{"compound": "MnB (manganese boride)", "space_group": "I4_1/amd, #141", "method": "r2SCAN", "formation energy [eV/atom]": -0.5, "observed": "MnB (orthorhombic, Pnma): formation enthalpy -75.3 kJ/mol (298.15 K)"}
{"compound": "TaNiB (tantalum nickel boride)", "space_group": "Pnma, #62", "method": "r2SCAN", "formation energy [eV/atom]": -0.7}
{"compound": "Hf5Zr4 intermetallic", "space_group": "P6_3/mcm, #193", "method": "r2SCAN", "formation energy [eV/atom]": 0.0}
{"compound": "NaSi2N3", "space_group": "P3_1, #144", "method": "HSEsol", "formation energy [eV/atom]": -1.2}